Computed values

orthorhombic Sc2NiIrAl4(100) (space group No. 38), a half layer of Al termination above ScNi and, on the other side, a half layer of Al termination above Al and ScIr by r2SCAN => mean surface energy 1.95 J/m², mean tensile surface stress averaged over directions 1.2 N/m
spinel Y2MgS4 (space group Fd-3m), interstitial Y by r2SCAN with HSE06 band edges (remark: further charges may be stable) => unpaired electrons (charge +3) 0.00, unpaired electrons (charge +2) 1, unpaired electrons (charge +1) 0.00
InGaZnO4 (space group P2/m), vacancy of Zn next to interstitial H, an ordered alloy by HSE06 => metastable transition level above valence band (0/-1) 0.73 eV, metastable transition level below conduction band (0/-1) 2.25 eV
tephroite (manganese orthosilicate), neutral Si vacancy defect ($\mathrm{Vac_{Si}}$), Si-rich by r2SCAN+U => formation energy 8.57 eV